1. orthorhombic Cu1 O3 Y1 in Pbcm, orthorhombic, compare: mixture: DFT (PBEsol) Eg (PBEsol) 1.04 eV